Simulation summary

We ran r2SCAN on the (100) surface of Mg7Zn2Al2 (space group C2/m) (10.6 Å film) and found that its surface energy is 0.87 J/m². When Zn2Si2PSb3 (space group C2, #5) is calculated with PBEsol+D3(BJ), the volume is 24.4 Å³ per atom. When A15 Mo is calculated with OFR2, the density of states within about 0.2 eV of the Fermi level is 0.553 states/eV per atom. When the (110) surface of Ta5WC6 (space group C2/m) (8.9 Å film) is calculated with PBEsol, the work function is 3.97 eV. When a substitutional Pb impurity at the Na site in NaVO2F2 (space group P2_1, #4) (1 of 4 replaced) is calculated with DD-RSH-CAM (remark: doubtful), the calculated gap between filled and empty levels is 0.000 eV. We ran MACE-MPA-0 (machine-learned potential) on Cr2SbTe6 (space group P-31m, #162) (remark: not the ground state) and found that its energy of formation is -0.18 eV per atom. We ran r2SCAN on As substituting for Se (site 2 of 2) in NaCrSe2 (space group R3m) (1 in 14) and found that its net spin moment of the cell is 20 μB and its largest spin moment on one atom is 3.071 μB. When an Y2NBi(100) slab (space group P4/nmm, #129) (film 6.8 angstroms in thickness) is calculated with PBEsol, the calculated band gap is 0.00 eV. We ran BEEF-vdW on the (110) surface of Ta5Pt (space group C2/m) (12.7 Å film) (remark: doubtful: it includes the strain energy of another functional's geometry) and found that its surface energy is 2.83 J/m². When Ta3Zn2N (space group P4_132, #213) is calculated with PBEsol, the shear modulus (Hill average) is 131.8 GPa, the Young's modulus (Hill average) is 330.8 GPa, the elastic constant C11 is 383.6 GPa, the elastic constant C12 is 146.2 GPa, the elastic constant C44 is 141.2 GPa and the Poisson's ratio (Hill average) is 0.255. When PtCu5Zn6 (space group Immm) is calculated with PBEsol, the volume is 12.6 Å³ per atom. We ran SCAN+rVV10 on the (11-20) surface of SrSbAsO6 (space group P312) (10.2 Å film) and found that its calculated smallest direct gap is 2.965 eV. We ran HSE06 on a neutral Pb antisite on the S site in Pb2STe (space group R-3m, #166) (32-atom supercell) and found that its calculated widest gap near the Fermi level is 0.234 eV and its calculated gap between filled and empty levels is 0.000 eV. We ran optB88-vdW on a neutral B interstitial defect in Ti2Hf2MoC5 (space group R-3m, #166) (40-atom supercell) and found that its density of states within about 0.4 eV of the Fermi level is 0.281 states/eV per atom. When Hg substituting for Cd in BeCdGe2P4 (space group I-4) (1 in 5) is calculated with HISS+SOC, the calculated widest gap near the Fermi level is 2.024 eV and the calculated gap between filled and empty levels is 2.024 eV. We ran HSE06 on a substitutional Re impurity at the Sb site (5-fold site) in stibnite Sb2S3 (1 of 16 replaced) (remark: doubtful: it includes the strain energy of another functional's geometry) and found that its substitution energy is 1.36 eV.